Relaxed structures from a DFT study of these cases:
- a 2-atom Ta cluster on hydroxylated monoclinic HfO2(-111), with 2.3 terminal OH and 2.3 bridging OH per nm²
- a single Ta adatom on hydroxylated monoclinic HfO2(-111), with 2.3 terminal OH and 2.3 bridging OH per nm²
- a 3-atom Ta cluster on hydroxylated monoclinic HfO2(-111), with 2.3 terminal OH and 2.3 bridging OH per nm²

They can include metastable forms and reference structures, such as a clean host or a free molecule. Learned potentials proposed many of the starting structures, and made any amorphous part.

A slab (H12Hf36O78Ta, net moment 1 μB), relaxed in r2SCAN+rVV10 with the first 45 atoms held:
127
Lattice="11.8704 0 0 -4.9449 11.0328 0 0 0 29.8" pbc="T T F"
H 5.752 0.768 2.002
H 0.146 4.445 2.002
H 6.412 8.123 2.002
O 6.536 0.736 2.554
O 0.931 4.414 2.554
O 7.197 8.091 2.554
H 7.313 2.318 2.788
H 1.708 5.995 2.788
H -3.897 9.673 2.788
O 7.826 3.063 3.194
O 2.221 6.74 3.194
O -3.384 10.418 3.194
O 10.59 0.437 3.717
O 4.985 4.115 3.717
O -0.62 7.792 3.717
O 4.18 0.523 3.891
O -1.425 4.201 3.891
O 4.84 7.878 3.891
O 1.743 1.993 4.308
Hf 9.5 2.306 4.263
O 8.008 5.67 4.308
Hf 3.895 5.984 4.263
O 2.403 9.348 4.308
Hf -1.71 9.662 4.263
Hf 6.26 0.164 4.484
O 8.253 0.694 4.527
Hf 3.756 2.563 4.467
Hf 0.655 3.842 4.484
O 2.648 4.372 4.527
Hf -1.849 6.241 4.467
Hf 6.92 7.519 4.484
O -2.957 8.05 4.527
Hf 4.416 9.918 4.467
Hf 0.508 0.409 4.787
Hf 6.773 4.087 4.787
Hf 1.168 7.764 4.787
O 5.818 2.115 5.187
O 0.212 5.793 5.187
O 6.478 9.47 5.187
O -0.556 2.245 5.378
O 5.71 5.923 5.378
O 0.105 9.6 5.378
O 8.502 3.201 5.728
O 2.897 6.879 5.728
O -2.708 10.556 5.728
O 3.724 2.823 6.424
O -1.896 6.451 6.442
O 4.376 10.164 6.43
O 6.621 0.165 6.804
O 1.016 3.872 6.786
O 7.293 7.51 6.801
O 6.476 3.988 6.946
O 0.183 0.287 6.952
O 0.862 7.653 6.957
Hf 5.482 1.998 7.317
Hf -0.107 5.656 7.29
Hf 6.144 9.338 7.287
O 4.221 0.412 7.518
Hf -0.259 2.299 7.53
Hf 5.996 5.968 7.544
O 4.868 7.768 7.495
O -1.392 4.087 7.558
Hf 0.374 9.653 7.601
O 4.032 5.389 7.747
Hf 2.907 7.216 7.74
O -1.594 9.014 7.696
Hf -2.683 10.874 7.724
O 9.65 1.663 7.758
Hf 8.521 3.48 7.771
Hf 8.343 0.113 7.993
Hf 2.792 3.791 7.997
Hf -2.838 7.45 7.997
O 1.783 1.835 8.227
O 2.409 9.19 8.336
O 8.038 5.446 8.374
O 7.222 1.968 8.537
O -3.97 9.297 8.54
O 1.625 5.646 8.557
O 4.517 2.953 8.869
O -1.064 6.596 8.901
O 5.108 10.164 8.879
O 6.083 6.462 9.549
O -0.223 2.722 9.56
O 0.345 9.914 9.632
O -2.273 10.939 9.783
O 3.213 7.296 9.87
O 8.852 3.511 9.983
O 8.018 0.04 10.106
O 2.456 3.7 10.115
O -3.188 7.351 10.103
Hf 1.484 1.661 10.386
O 0.154 0.124 10.467
Hf 7.789 5.38 10.501
Hf 2.088 9.102 10.499
Hf -3.575 9.414 10.635
Hf 2.037 5.691 10.691
Hf 7.533 1.954 10.839
Hf 5.15 10.606 10.814
Hf 4.461 3.281 10.935
Hf -1.119 6.889 10.855
O 5.487 1.448 10.95
O 6.501 3.829 10.968
Hf 5.031 7.245 11.029
O 0.905 7.47 10.983
Hf -1.158 3.404 11.124
O 0.077 5.087 11.062
O 6.425 8.868 11.235
O 4.059 5.439 11.336
Hf -0.727 10.834 11.265
O -1.669 8.874 11.435
O 9.719 1.553 11.46
O 3.937 9.042 11.533
O -2.328 5.335 11.59
O 6.622 6.292 12.129
O 1.133 10.047 12.127
O 0.637 2.489 12.187
H 1.623 10.786 12.552
H 6.329 5.56 12.684
O 7.38 1.428 12.789
Ta 2.459 1.755 12.872
O 3.636 3.22 12.851
O 1.985 5.275 12.9
H 1.158 4.791 13.036
H 2.716 4.61 13.058
H 8.227 1.359 13.236
O 3.755 0.227 13.346
H 4.382 0.174 14.076

A slab (H12Hf36O78Ta, net moment 1 μB), relaxed in PBEsol with the first 45 atoms held:
127
Lattice="11.8704 0 0 -4.9449 11.0328 0 0 0 29.8" pbc="T T F"
H 5.752 0.768 2.002
H 0.146 4.445 2.002
H 6.412 8.123 2.002
O 6.536 0.736 2.554
O 0.931 4.414 2.554
O 7.197 8.091 2.554
H 7.313 2.318 2.788
H 1.708 5.995 2.788
H -3.897 9.673 2.788
O 7.826 3.063 3.194
O 2.221 6.74 3.194
O -3.384 10.418 3.194
O 10.59 0.437 3.717
O 4.985 4.115 3.717
O -0.62 7.792 3.717
O 4.18 0.523 3.891
O -1.425 4.201 3.891
O 4.84 7.878 3.891
O 1.743 1.993 4.308
Hf 9.5 2.306 4.263
O 8.008 5.67 4.308
Hf 3.895 5.984 4.263
O 2.403 9.348 4.308
Hf -1.71 9.662 4.263
Hf 6.26 0.164 4.484
O 8.253 0.694 4.527
Hf 3.756 2.563 4.467
Hf 0.655 3.842 4.484
O 2.648 4.372 4.527
Hf -1.849 6.241 4.467
Hf 6.92 7.519 4.484
O -2.957 8.05 4.527
Hf 4.416 9.918 4.467
Hf 0.508 0.409 4.787
Hf 6.773 4.087 4.787
Hf 1.168 7.764 4.787
O 5.818 2.115 5.187
O 0.212 5.793 5.187
O 6.478 9.47 5.187
O -0.556 2.245 5.378
O 5.71 5.923 5.378
O 0.105 9.6 5.378
O 8.502 3.201 5.728
O 2.897 6.879 5.728
O -2.708 10.556 5.728
O 3.726 2.828 6.423
O -1.896 6.454 6.442
O 4.376 10.164 6.431
O 6.62 0.168 6.806
O 1.015 3.874 6.785
O 7.293 7.515 6.803
O 0.186 0.288 6.95
O 6.48 3.988 6.942
O 0.864 7.655 6.954
Hf 5.479 1.995 7.31
Hf -0.107 5.653 7.285
Hf 6.141 9.335 7.282
O 4.218 0.412 7.512
Hf -0.255 2.302 7.528
Hf 6 5.971 7.542
O 4.865 7.77 7.497
O -1.393 4.086 7.558
Hf 0.378 9.658 7.601
O 4.034 5.393 7.748
Hf 2.9 7.214 7.743
O -1.593 9.016 7.702
Hf -2.688 10.874 7.722
O 9.65 1.667 7.754
Hf 8.517 3.477 7.769
Hf 8.345 0.117 7.996
Hf 2.792 3.799 8
Hf -2.835 7.453 8.002
O 1.786 1.84 8.219
O 2.407 9.191 8.339
O 8.036 5.444 8.374
O 7.222 1.968 8.54
O -3.97 9.299 8.544
O 1.625 5.645 8.553
O 4.515 2.954 8.866
O -1.064 6.591 8.898
O 5.121 10.179 8.874
O 6.087 6.466 9.542
O -0.224 2.715 9.563
O 0.342 9.922 9.629
O -2.276 10.945 9.778
O 3.207 7.297 9.875
O 8.851 3.509 9.984
O 8.024 0.04 10.099
O 2.452 3.701 10.112
O -3.187 7.349 10.103
Hf 1.489 1.661 10.377
O 0.159 0.121 10.515
Hf 7.786 5.377 10.498
Hf 2.077 9.105 10.503
Hf -3.573 9.415 10.629
Hf 2.046 5.692 10.7
Hf 7.534 1.953 10.833
Hf -1.121 6.885 10.85
Hf 5.147 10.602 10.812
O 5.491 1.453 10.95
Hf 4.454 3.274 10.925
O 6.505 3.824 10.986
Hf 5.033 7.245 11.021
O 0.899 7.47 10.98
Hf -1.166 3.403 11.123
O 0.079 5.083 11.084
O 6.425 8.861 11.23
O 4.072 5.431 11.318
Hf -0.729 10.839 11.261
O -1.674 8.878 11.431
O 9.712 1.556 11.472
O 3.939 9.044 11.524
O -2.327 5.332 11.579
O 6.608 6.28 12.123
O 1.133 10.071 12.118
O 0.656 2.468 12.207
H 1.641 10.847 12.513
H 6.276 5.511 12.621
O 7.374 1.332 12.764
O 3.613 3.251 12.848
Ta 2.453 1.771 12.862
O 2.012 5.269 12.882
H 2.736 4.55 13.019
H 1.155 4.808 12.994
H 8.249 1.245 13.179
O 3.718 0.238 13.341
H 4.357 0.187 14.074

A slab (H12Hf36O78Ta, net moment 1 μB), relaxed in rev-vdW-DF2 with the first 45 atoms held:
127
Lattice="11.8704 0 0 -4.9449 11.0328 0 0 0 29.8" pbc="T T F"
H 5.752 0.768 2.002
H 0.146 4.445 2.002
H 6.412 8.123 2.002
O 6.536 0.736 2.554
O 0.931 4.414 2.554
O 7.197 8.091 2.554
H 7.313 2.318 2.788
H 1.708 5.995 2.788
H -3.897 9.673 2.788
O 7.826 3.063 3.194
O 2.221 6.74 3.194
O -3.384 10.418 3.194
O 10.59 0.437 3.717
O 4.985 4.115 3.717
O -0.62 7.792 3.717
O 4.18 0.523 3.891
O -1.425 4.201 3.891
O 4.84 7.878 3.891
O 1.743 1.993 4.308
Hf 9.5 2.306 4.263
O 8.008 5.67 4.308
Hf 3.895 5.984 4.263
O 2.403 9.348 4.308
Hf -1.71 9.662 4.263
Hf 6.26 0.164 4.484
O 8.253 0.694 4.527
Hf 3.756 2.563 4.467
Hf 0.655 3.842 4.484
O 2.648 4.372 4.527
Hf -1.849 6.241 4.467
Hf 6.92 7.519 4.484
O -2.957 8.05 4.527
Hf 4.416 9.918 4.467
Hf 0.508 0.409 4.787
Hf 6.773 4.087 4.787
Hf 1.168 7.764 4.787
O 5.818 2.115 5.187
O 0.212 5.793 5.187
O 6.478 9.47 5.187
O -0.556 2.245 5.378
O 5.71 5.923 5.378
O 0.105 9.6 5.378
O 8.502 3.201 5.728
O 2.897 6.879 5.728
O -2.708 10.556 5.728
O 3.721 2.827 6.438
O 4.372 10.165 6.446
O -1.901 6.45 6.457
O 6.624 0.165 6.821
O 1.021 3.874 6.801
O 7.297 7.512 6.818
O 0.183 0.283 6.971
O 6.476 3.985 6.961
O 0.861 7.65 6.974
Hf 5.481 1.997 7.333
Hf -0.108 5.656 7.307
Hf 6.141 9.338 7.304
O 4.216 0.41 7.536
O 4.864 7.766 7.513
Hf -0.255 2.299 7.555
O -1.395 4.085 7.581
Hf 5.999 5.968 7.568
Hf 0.376 9.653 7.628
O -1.595 9.008 7.718
Hf -2.69 10.865 7.743
O 9.651 1.658 7.779
Hf 8.514 3.471 7.79
O 4.032 5.385 7.767
Hf 2.901 7.209 7.761
Hf 8.341 0.108 8.028
Hf 2.791 3.786 8.029
Hf -2.838 7.441 8.032
O 1.787 1.833 8.253
O 8.034 5.439 8.407
O 2.407 9.186 8.369
O 7.217 1.962 8.574
O 1.62 5.639 8.597
O -3.976 9.29 8.581
O 4.519 2.946 8.908
O -1.061 6.583 8.941
O 5.112 10.157 8.919
O -0.225 2.715 9.601
O 6.077 6.46 9.588
O 0.337 9.91 9.671
O -2.271 10.937 9.818
O 3.215 7.293 9.908
O 8.854 3.503 10.024
O -3.189 7.34 10.149
O 8.015 0.034 10.153
O 2.448 3.689 10.164
Hf 1.493 1.654 10.427
O 0.151 0.119 10.534
Hf 7.786 5.368 10.55
Hf 2.081 9.096 10.549
Hf 2.04 5.685 10.745
Hf -3.577 9.408 10.684
Hf 7.534 1.947 10.906
Hf -1.124 6.878 10.908
Hf 5.144 10.596 10.87
O 5.486 1.436 11.01
Hf 4.451 3.266 10.986
O 6.498 3.82 11.031
O 0.899 7.465 11.037
O 0.082 5.076 11.14
Hf 5.03 7.236 11.087
Hf -1.161 3.393 11.184
O 6.425 8.86 11.304
Hf -0.736 10.825 11.324
O 4.063 5.423 11.383
O 9.709 1.544 11.533
O -1.676 8.864 11.502
O 3.929 9.032 11.601
O -2.333 5.32 11.657
O 6.624 6.283 12.197
O 1.128 10.04 12.193
O 0.636 2.456 12.264
H 1.626 10.787 12.622
H 6.331 5.542 12.757
O 7.366 1.41 12.867
Ta 2.436 1.757 12.94
O 3.615 3.227 12.922
O 2.025 5.341 12.988
H 2.725 4.623 13.143
H 1.163 4.936 13.201
H 8.22 1.341 13.325
O 3.721 0.218 13.418
H 4.363 0.175 14.149

A slab (H12Hf36O78Ta2), relaxed in r2SCAN+rVV10 with the first 45 atoms held:
128
Lattice="11.8704 0 0 -4.9449 11.0328 0 0 0 29.8" pbc="T T F"
H 5.752 0.768 2.002
H 0.146 4.445 2.002
H 6.412 8.123 2.002
O 6.536 0.736 2.554
O 0.931 4.414 2.554
O 7.197 8.091 2.554
H 7.313 2.318 2.788
H 1.708 5.995 2.788
H -3.897 9.673 2.788
O 7.826 3.063 3.194
O 2.221 6.74 3.194
O -3.384 10.418 3.194
O 10.59 0.437 3.717
O 4.985 4.115 3.717
O -0.62 7.792 3.717
O 4.18 0.523 3.891
O -1.425 4.201 3.891
O 4.84 7.878 3.891
O 1.743 1.993 4.308
Hf 9.5 2.306 4.263
O 8.008 5.67 4.308
Hf 3.895 5.984 4.263
O 2.403 9.348 4.308
Hf -1.71 9.662 4.263
Hf 6.26 0.164 4.484
O 8.253 0.694 4.527
Hf 3.756 2.563 4.467
Hf 0.655 3.842 4.484
O 2.648 4.372 4.527
Hf -1.849 6.241 4.467
Hf 6.92 7.519 4.484
O -2.957 8.05 4.527
Hf 4.416 9.918 4.467
Hf 0.508 0.409 4.787
Hf 6.773 4.087 4.787
Hf 1.168 7.764 4.787
O 5.818 2.115 5.187
O 0.212 5.793 5.187
O 6.478 9.47 5.187
O -0.556 2.245 5.378
O 5.71 5.923 5.378
O 0.105 9.6 5.378
O 8.502 3.201 5.728
O 2.897 6.879 5.728
O -2.708 10.556 5.728
O 3.698 2.768 6.442
O -1.914 6.415 6.44
O 4.318 10.076 6.421
O 6.598 0.111 6.77
O 1.006 3.83 6.808
O 7.271 7.482 6.794
O 0.223 0.311 6.926
O 6.462 3.981 6.934
O 0.865 7.651 6.935
Hf 5.504 1.959 7.291
Hf -0.115 5.656 7.301
Hf 6.129 9.342 7.291
Hf 0.389 9.625 7.535
O 9.63 1.692 7.602
Hf -0.274 2.271 7.566
Hf 6.006 5.937 7.556
O 4.221 0.408 7.654
O -1.36 4.094 7.735
O 4.022 5.35 7.681
O 4.899 7.75 7.674
O -1.601 9.039 7.664
Hf -2.711 10.844 7.744
Hf 8.494 3.465 7.764
Hf 2.917 7.173 7.75
Hf 8.371 0.148 7.98
Hf 2.768 3.788 7.993
Hf -2.866 7.477 7.986
O 1.779 1.801 8.359
O 7.24 1.93 8.408
O 8.031 5.449 8.392
O 2.406 9.13 8.386
O 1.646 5.645 8.518
O -3.995 9.318 8.507
O 5.243 10.437 8.745
O -1.049 6.722 8.834
O 4.581 2.975 8.888
O -0.326 2.39 9.63
O 5.941 6.047 9.624
O 0.358 9.883 9.588
O 8.793 3.416 9.936
O -2.485 10.882 9.938
O 3.218 7.217 9.973
O 2.41 3.652 10.089
O -3.203 7.366 10.063
O 3.088 11.014 10.084
Hf 1.495 1.697 10.486
Hf 7.713 5.274 10.537
Hf 2.058 9.006 10.517
O 0.008 5.145 10.722
O 6.218 8.626 10.732
Hf 4.595 3.17 10.844
Hf 2 5.595 10.807
Hf -1.138 6.964 10.781
Hf -3.665 9.268 10.843
Hf 5.006 10.308 10.773
O 5.7 1.351 10.933
Hf -1.291 3.651 10.931
O 0.889 7.45 10.998
Hf -0.628 10.829 11.028
Hf 5.009 7.02 11.081
O 6.593 3.678 11.211
O 0.296 0.122 11.347
Hf 7.727 1.771 11.257
O -1.596 8.956 11.409
O 3.3 1.665 11.544
O 4.058 5.175 11.452
O -2.348 5.437 11.49
O 3.745 8.919 11.912
O 0.417 2.729 12.082
O 6.698 6.322 12.123
O 0.943 9.97 12.134
O 9.55 2.605 12.346
H 0.895 3.497 12.52
H 7.219 7.088 12.505
H 1.39 10.711 12.628
Ta 10.69 1.027 12.65
O 1.665 4.98 12.727
O 7.951 8.556 12.731
O 7.4 0.886 13.059
H 2.441 4.918 13.291
H -3.153 8.527 13.308
Ta 3.806 10.578 13.261
H 10.217 0.122 14.323

A slab (H12Hf36O78Ta2), relaxed in PBEsol with the first 45 atoms held:
128
Lattice="11.8704 0 0 -4.9449 11.0328 0 0 0 29.8" pbc="T T F"
H 5.752 0.768 2.002
H 0.146 4.445 2.002
H 6.412 8.123 2.002
O 6.536 0.736 2.554
O 0.931 4.414 2.554
O 7.197 8.091 2.554
H 7.313 2.318 2.788
H 1.708 5.995 2.788
H -3.897 9.673 2.788
O 7.826 3.063 3.194
O 2.221 6.74 3.194
O -3.384 10.418 3.194
O 10.59 0.437 3.717
O 4.985 4.115 3.717
O -0.62 7.792 3.717
O 4.18 0.523 3.891
O -1.425 4.201 3.891
O 4.84 7.878 3.891
O 1.743 1.993 4.308
Hf 9.5 2.306 4.263
O 8.008 5.67 4.308
Hf 3.895 5.984 4.263
O 2.403 9.348 4.308
Hf -1.71 9.662 4.263
Hf 6.26 0.164 4.484
O 8.253 0.694 4.527
Hf 3.756 2.563 4.467
Hf 0.655 3.842 4.484
O 2.648 4.372 4.527
Hf -1.849 6.241 4.467
Hf 6.92 7.519 4.484
O -2.957 8.05 4.527
Hf 4.416 9.918 4.467
Hf 0.508 0.409 4.787
Hf 6.773 4.087 4.787
Hf 1.168 7.764 4.787
O 5.818 2.115 5.187
O 0.212 5.793 5.187
O 6.478 9.47 5.187
O -0.556 2.245 5.378
O 5.71 5.923 5.378
O 0.105 9.6 5.378
O 8.502 3.201 5.728
O 2.897 6.879 5.728
O -2.708 10.556 5.728
O 3.701 2.774 6.44
O -1.911 6.422 6.439
O 4.319 10.08 6.42
O 6.599 0.115 6.769
O 1.008 3.835 6.81
O 7.271 7.486 6.794
O 0.227 0.312 6.923
O 6.464 3.982 6.93
O 0.869 7.651 6.933
Hf 5.503 1.955 7.283
Hf -0.116 5.654 7.294
Hf 6.128 9.339 7.282
Hf 0.394 9.63 7.537
O 4.218 0.408 7.643
O 9.632 1.698 7.609
Hf -0.27 2.277 7.564
Hf 6.009 5.941 7.551
O -1.365 4.096 7.717
O 4.023 5.355 7.692
O 4.895 7.751 7.67
O -1.599 9.043 7.677
Hf -2.716 10.846 7.746
Hf 8.49 3.466 7.764
Hf 2.912 7.175 7.753
Hf 8.372 0.155 7.98
Hf 2.77 3.791 7.997
Hf -2.864 7.482 7.988
O 1.776 1.804 8.36
O 7.239 1.931 8.404
O 8.026 5.451 8.393
O 2.397 9.133 8.388
O 1.646 5.645 8.526
O -3.997 9.318 8.509
O 5.247 10.442 8.733
O -1.05 6.717 8.83
O 4.58 2.968 8.883
O -0.324 2.412 9.624
O 5.94 6.051 9.618
O 0.356 9.902 9.59
O 8.792 3.416 9.939
O -2.491 10.887 9.941
O 3.212 7.224 9.983
O 2.416 3.655 10.086
O -3.199 7.37 10.059
O 3.087 11.021 10.079
Hf 1.488 1.705 10.491
Hf 7.712 5.275 10.54
Hf 2.053 9.018 10.527
O 0.008 5.156 10.741
O 6.219 8.63 10.742
Hf 4.991 10.291 10.747
Hf 4.591 3.169 10.837
Hf 2.003 5.603 10.799
Hf -1.142 6.965 10.775
Hf -3.662 9.274 10.833
Hf -1.286 3.653 10.937
O 5.701 1.36 10.954
O 0.886 7.452 11.006
Hf -0.628 10.833 11.037
Hf 5.018 7.013 11.073
Hf 7.731 1.776 11.249
O 6.591 3.68 11.204
O 0.288 0.122 11.349
O -1.602 8.96 11.414
O 3.301 1.671 11.537
O 4.053 5.176 11.457
O -2.347 5.44 11.489
O 3.724 8.971 11.944
O 0.413 2.74 12.08
O 6.708 6.336 12.108
O 0.936 9.982 12.137
O 9.532 2.605 12.346
H 0.925 3.554 12.493
H 7.242 7.144 12.476
Ta 10.675 1.035 12.607
H 1.409 10.735 12.633
O 1.664 4.892 12.704
O 7.941 8.511 12.711
O 7.395 0.878 13.067
H 2.467 4.795 13.241
H -3.14 8.458 13.273
Ta 3.811 10.59 13.263
H 10.262 0.097 14.287

A slab (H12Hf36O78Ta2), relaxed in rev-vdW-DF2 with the first 45 atoms held:
128
Lattice="11.8704 0 0 -4.9449 11.0328 0 0 0 29.8" pbc="T T F"
H 5.752 0.768 2.002
H 0.146 4.445 2.002
H 6.412 8.123 2.002
O 6.536 0.736 2.554
O 0.931 4.414 2.554
O 7.197 8.091 2.554
H 7.313 2.318 2.788
H 1.708 5.995 2.788
H -3.897 9.673 2.788
O 7.826 3.063 3.194
O 2.221 6.74 3.194
O -3.384 10.418 3.194
O 10.59 0.437 3.717
O 4.985 4.115 3.717
O -0.62 7.792 3.717
O 4.18 0.523 3.891
O -1.425 4.201 3.891
O 4.84 7.878 3.891
O 1.743 1.993 4.308
Hf 9.5 2.306 4.263
O 8.008 5.67 4.308
Hf 3.895 5.984 4.263
O 2.403 9.348 4.308
Hf -1.71 9.662 4.263
Hf 6.26 0.164 4.484
O 8.253 0.694 4.527
Hf 3.756 2.563 4.467
Hf 0.655 3.842 4.484
O 2.648 4.372 4.527
Hf -1.849 6.241 4.467
Hf 6.92 7.519 4.484
O -2.957 8.05 4.527
Hf 4.416 9.918 4.467
Hf 0.508 0.409 4.787
Hf 6.773 4.087 4.787
Hf 1.168 7.764 4.787
O 5.818 2.115 5.187
O 0.212 5.793 5.187
O 6.478 9.47 5.187
O -0.556 2.245 5.378
O 5.71 5.923 5.378
O 0.105 9.6 5.378
O 8.502 3.201 5.728
O 2.897 6.879 5.728
O -2.708 10.556 5.728
O 4.315 10.076 6.437
O 3.694 2.769 6.456
O -1.919 6.414 6.455
O 6.602 0.112 6.786
O 1.01 3.829 6.824
O 7.275 7.481 6.81
O 0.222 0.307 6.941
O 6.463 3.978 6.95
O 0.866 7.648 6.951
Hf 5.502 1.958 7.305
Hf -0.116 5.654 7.316
Hf 6.129 9.341 7.306
O 9.629 1.686 7.619
Hf -0.271 2.27 7.592
Hf 6.008 5.937 7.582
Hf 0.392 9.625 7.561
O 4.217 0.406 7.675
O 4.022 5.346 7.701
O 4.896 7.749 7.699
O -1.601 9.032 7.684
Hf 8.489 3.459 7.784
O -1.364 4.091 7.756
Hf 2.91 7.167 7.77
Hf -2.718 10.836 7.764
Hf 8.37 0.141 8.015
Hf 2.767 3.782 8.029
Hf -2.868 7.47 8.022
O 1.778 1.797 8.393
O 7.235 1.925 8.441
O 8.03 5.444 8.43
O 2.404 9.13 8.42
O -4 9.31 8.544
O 1.641 5.637 8.555
O 5.249 10.432 8.783
O 4.585 2.966 8.928
O -1.045 6.716 8.871
O 0.352 9.883 9.629
O -0.335 2.379 9.669
O 5.933 6.04 9.666
O 8.789 3.402 9.985
O 3.217 7.211 10.014
O -2.488 10.873 9.979
O 2.412 3.644 10.139
O -3.206 7.357 10.113
O 3.092 11.018 10.14
Hf 1.491 1.689 10.536
Hf 7.71 5.265 10.59
Hf 2.061 9.004 10.567
O 0.006 5.129 10.77
Hf -1.14 6.95 10.831
O 6.222 8.622 10.789
Hf 5.008 10.304 10.819
Hf 4.592 3.159 10.896
Hf 2.002 5.59 10.869
Hf -3.663 9.261 10.908
O 5.703 1.341 10.998
Hf -1.294 3.63 10.997
Hf 5.006 7.013 11.142
O 0.888 7.443 11.058
Hf -0.631 10.817 11.092
Hf 7.727 1.762 11.337
O 6.593 3.67 11.284
O 0.288 0.115 11.418
O 4.055 5.166 11.522
O -1.598 8.944 11.479
O 3.296 1.655 11.613
O -2.35 5.424 11.562
O 3.744 8.924 11.989
O 0.422 2.722 12.148
O 6.697 6.315 12.189
O 0.937 9.953 12.202
O 9.54 2.597 12.44
H 0.906 3.505 12.59
H 7.225 7.092 12.579
Ta 10.687 1.018 12.73
H 1.39 10.694 12.718
O 1.654 4.971 12.801
O 7.947 8.545 12.81
O 7.397 0.863 13.157
Ta 3.811 10.553 13.347
H 2.436 4.91 13.374
H -3.147 8.511 13.39
H 10.25 0.063 14.396

A slab (H12Hf36O78Ta3, net moment 1 μB), relaxed in r2SCAN+rVV10 with the first 45 atoms held:
129
Lattice="11.8704 0 0 -4.9449 11.0328 0 0 0 29.8" pbc="T T F"
H 5.752 0.768 2.002
H 0.146 4.445 2.002
H 6.412 8.123 2.002
O 6.536 0.736 2.554
O 0.931 4.414 2.554
O 7.197 8.091 2.554
H 7.313 2.318 2.788
H 1.708 5.995 2.788
H -3.897 9.673 2.788
O 7.826 3.063 3.194
O 2.221 6.74 3.194
O -3.384 10.418 3.194
O 10.59 0.437 3.717
O 4.985 4.115 3.717
O -0.62 7.792 3.717
O 4.18 0.523 3.891
O -1.425 4.201 3.891
O 4.84 7.878 3.891
O 1.743 1.993 4.308
Hf 9.5 2.306 4.263
O 8.008 5.67 4.308
Hf 3.895 5.984 4.263
O 2.403 9.348 4.308
Hf -1.71 9.662 4.263
Hf 6.26 0.164 4.484
O 8.253 0.694 4.527
Hf 3.756 2.563 4.467
Hf 0.655 3.842 4.484
O 2.648 4.372 4.527
Hf -1.849 6.241 4.467
Hf 6.92 7.519 4.484
O -2.957 8.05 4.527
Hf 4.416 9.918 4.467
Hf 0.508 0.409 4.787
Hf 6.773 4.087 4.787
Hf 1.168 7.764 4.787
O 5.818 2.115 5.187
O 0.212 5.793 5.187
O 6.478 9.47 5.187
O -0.556 2.245 5.378
O 5.71 5.923 5.378
O 0.105 9.6 5.378
O 8.502 3.201 5.728
O 2.897 6.879 5.728
O -2.708 10.556 5.728
O 3.705 2.757 6.432
O -1.922 6.425 6.431
O 4.356 10.113 6.436
O 6.613 0.149 6.793
O 1.004 3.827 6.795
O 7.267 7.504 6.785
O 0.201 0.292 6.948
O 6.468 3.97 6.939
O 0.872 7.659 6.932
Hf 5.5 1.976 7.3
Hf -0.13 5.658 7.308
Hf 6.157 9.334 7.298
Hf 5.994 5.95 7.537
Hf 0.386 9.63 7.546
O 4.231 0.413 7.643
Hf -0.265 2.275 7.582
O -1.379 4.086 7.637
O 4.887 7.768 7.649
O -1.594 9.049 7.65
O 9.623 1.679 7.672
O 4.016 5.359 7.663
Hf 2.912 7.18 7.733
Hf 8.523 3.493 7.762
Hf -2.704 10.857 7.756
Hf 8.365 0.116 7.985
Hf 2.756 3.776 7.966
Hf -2.837 7.474 7.981
O 1.785 1.801 8.335
O 8.011 5.471 8.353
O 2.435 9.151 8.352
O 7.25 1.954 8.515
O 1.648 5.639 8.495
O -3.974 9.296 8.513
O 4.551 3.007 8.841
O -1.032 6.747 8.807
O 5.206 10.362 8.85
O -0.289 2.458 9.606
O 5.944 6.168 9.585
O 0.373 9.837 9.588
O 3.109 7.212 9.939
O -2.435 10.881 9.924
O 8.797 3.573 9.969
O 2.409 3.639 10.072
O -3.202 7.297 10.085
O 3.052 10.982 10.089
Hf 1.42 1.68 10.538
O -0.06 5.071 10.542
Hf 7.67 5.343 10.493
Hf 2.137 9.069 10.505
O 5.603 1.363 10.698
Hf 1.959 5.567 10.697
O 6.231 8.705 10.72
Hf 7.598 1.926 10.806
Hf 4.479 3.187 10.805
Hf -1.185 6.924 10.83
Hf -3.648 9.268 10.808
Hf 5.147 10.554 10.815
O 6.479 3.756 11.028
Hf 4.97 7.126 11.045
Hf -0.627 10.842 11.014
O 0.23 0.044 11.066
Hf -1.236 3.459 11.162
O 0.893 7.476 11.229
O 9.642 1.515 11.348
O 3.991 5.22 11.353
O -1.56 8.945 11.363
O 3.279 1.65 11.569
O 3.908 9.004 11.588
O 9.448 5.371 11.695
O 0.533 2.726 12.071
O 6.628 6.377 12.104
O 1.029 10.044 12.146
H 7.157 7.145 12.479
H 1.542 10.803 12.536
O 7.282 1.33 12.723
O 7.98 8.576 12.703
O 1.63 5.419 12.784
H -3.092 8.409 13.224
H 8.047 1.34 13.305
Ta 0.425 6.92 13.296
H -1.522 3.466 13.453
Ta 0.353 4.073 13.584
Ta -1.576 5.547 13.591
H 0.174 5.798 14.853
